Calculated properties

Compound; System; Method; Remark; Result
amorphous In-Ga-Zn oxide (In:Ga:Zn = 5:1:6); "Ga atom (bonded to 4 O; 3.84 Å from the defect) at an O vacancy (charge +2; the missing O was bonded to 2 In and 2 Zn; nearest metals Zn at 2.2 Å, In at 2.2 Å, Zn at 2.6 Å, In at 2.6 Å and Ga at 3.3 Å)"; HSE06 on r2SCAN geometries; "such values missed their lab check; a learned potential made the glass"; quadrupole coupling C_Q of ⁷¹Ga -7.9 MHz
amorphous oxide with a metal composition of In:Ga:Zn = 3:2:1; "Ga atom (neighbours O at 1.83, 1.91, 1.94 and 2.23 Å; H at 1.63 Å; nearest metal In at 2.84 Å; 1.63 Å from the defect) at an O vacancy holding one H (charge -1; as H on metal; the missing O was bonded to 2 In, 1 Ga and 1 Zn; nearest metals Ga at 1.9 Å, Zn at 2.1 Å, In at 2.2 Å, In at 2.4 Å and In at 3.6 Å)"; HSE06 on r2SCAN geometries; "such values missed their lab check; a learned potential made the glass; it may ionize in a larger cell; metals trap two of the electrons, and in HSE06 such forms are almost never as stable as charge +1"; "quadrupole coupling C_Q of ⁷¹Ga -24.8 MHz; field-gradient asymmetry η 0.63"
low-density a-InGaZnO4 (ρ = 4.75 g/cm³); "Ga atom (bonded to 4 O; 3.30 Å from the defect) at an O vacancy (charge +2; the missing O was bonded to 2 Ga and 2 Zn; nearest metals Ga at 1.7 Å, Zn at 2.1 Å, Ga at 2.5 Å, Zn at 2.7 Å and Ga at 3.1 Å)"; LAK on r2SCAN geometries; "such values missed their lab check; a learned potential made the glass; includes a lasting rearrangement of the glass"; quadrupole coupling C_Q of ⁷¹Ga 26.2 MHz
amorphous Ga2O3; Ga atom (bonded to 4 O at 1.84 to 1.93 Å), defect-free, quenched sample 5; HSE06 on r2SCAN geometries; "such values missed their lab check; a learned potential made the glass"; quadrupole coupling C_Q of ⁷¹Ga -16.7 MHz